Simulation summary

1. Mg6GeSe8 [Fm-3m]: r2SCAN formation energy from the elements -1.19 eV/atom
2. La3Mg3Ni2Al [P-62m]: PBEsol formation energy from the elements -0.21 eV/atom
3. Hf2Zr6B5AsN4 [P63/mmc]: r2SCAN formation energy from the elements -1.36 eV/atom
4. Ba3SbBO3 [P63/mmc]: HSEsol formation energy from the elements -2.47 eV/atom
5. Rb5Ca2Y2TaO10 [C2/m]: r2SCAN formation energy from the elements -2.77 eV/atom
6. Mg3VO4 [Pm-3m]: r2SCAN+U formation energy from the elements -2.80 eV/atom
7. Na2Li2BaMo3O12 [I41/acd], no spin: r2SCAN formation energy from the elements -2.38 eV/atom
8. BeCN2 [I-4m2]: HSE06 formation energy from the elements -0.45 eV/atom